First-principles data

Task: estimate the HSE06 hybrid DFT result for a Ti–Zn defect pair (Ti_{In}–Zn_{In}) in cubic indium sesquioxide (charge +1, spin 1/2, on the In site with 6 O at a mean 2.19 Å and the In site with 6 O at a mean 2.19 Å, about C1 symmetry, nucleus: In with 6 O at 2.15 to 2.26 Å, 2.26 Å from the atom with the most spin) (remark: a lower, rearranged state exists; the isotropic part lacks core polarization).
Answer: A_iso(¹¹⁵In) -58.8 MHz and axial hyperfine parameter b for indium-115 (with A∥ = a + 2b) -1.92 MHz

Task: estimate the HSE06 hybrid DFT result for P on In's site next to a vacancy of In in zinc-blende InP (F-43m) (charge 0, spin 1/2, about Cs symmetry, nucleus: In with 4 P at 2.51 to 2.73 Å, 6.27 Å from the atom with the most spin, mean of 2 alike) (remark: a lower, rearranged state exists; the isotropic part lacks core polarization).
Answer: A_iso(¹¹⁵In) 51.0 MHz and axial hyperfine parameter b for indium-115 (with A∥ = a + 2b) 3.50 MHz